First-principles data

compound  symmetry  case  theory  remark  result
TlInCs2H6  #225  Tl-site Pb (PbTl), 1/4 substitution  DFT-PBEsol  doubtful: the k-mesh, or the interpolation on it, may be too coarse  cell length a 8.969 Å; average distance from the dopant site to its 6 nearest neighbors 2.354 Å; atomic volume change ΔΩ/Ω_0 4.022 %
YInScAlO6  R3  Zn substituting for Al, 1 in 4  DFT-r2SCAN  -  cell length a 5.370 Å; lattice parameter c 13.95 Å; average distance from the dopant site to its 6 nearest neighbors 2.057 Å; atomic volume change ΔΩ/Ω_0 1.612 %